DFT results

According to r²SCAN, Cr2Ni9Sn (No. 123) has a plasma frequency of 2.63 eV, a rms Fermi velocity of 1.75 ×10⁵ m/s, a resistivity times mean free path of 14.9 ×10⁻¹⁶ Ω m², a lowest plasma frequency of 2.08 eV, a highest plasma frequency of 2.87 eV and a resistivity times mean free path along best axis of 12.6 ×10⁻¹⁶ Ω m².
At the r²SCAN level, Ti3W2MoB4 (Amm2) shows a states at the Fermi level per eV per atom of its element (Ti 3d) of 0.49, a states at the Fermi level per eV per atom of its element (W 5d) of 0.33, a states at the Fermi level per eV per atom of its element (Mo 4d) of 0.41 and a states at the Fermi level per eV per atom of its element (B 2p) of 0.086.
At the r²SCAN level, La4Ni2N (C2/m) shows an absorption of a small sphere in water (400 to 700 nm) of 18 μm²/μm³ and an absorption of a small sphere in water (700 to 1350 nm) of 6.3 μm²/μm³.
According to r²SCAN+rVV10, C19H17N (No. 4) has a hole mass (along b) of 5.5 m_e and a hole mass (along c) of 33 m_e.
According to HSE, BiMnInO6 (P-31c) has a calculated least direct gap of 2.75 eV and a calculated band gap with spin-orbit coupling of 2.77 eV.
At the HSE level, K3La2CeTe6 (No. 12) shows a calculated least direct gap of 2.59 eV.
At the r²SCAN+rVV10 level, Zr2AsTe2 (No. 166) shows a states at the Fermi level of 0.34 per eV per atom.
According to r²SCAN, Mg5Al (P-62m) has a states at the Fermi level per eV per atom of its element (Al 3p) of 0.31.
At the r²SCAN level, Co3Ir (No. 25) shows a width of hyperbolic range of 0.00 eV and a mean interband ε2 from 800 to 2500 nm of 42.
According to r²SCAN+rVV10, C5H8N2O (No. 2) has an electron density of states mass of 6.1 m_e, an effective density of conduction states at 300 K of 3.8e+20 per cm³, a distance to the next conduction band of 0.25 eV, a hole mass of 12 m_e, a hole density of states mass of 14 m_e and an effective density of valence states at 300 K of 1.4e+21 per cm³.
According to r²SCAN+rVV10, RhAuBi4 (No. 15) has an interband ε2 (3 eV) of 21 and an interband ε2 (5 eV) of 7.5.
At the HSE level, BaAlSiF (No. 129) shows a calculated band gap of 0.0 eV.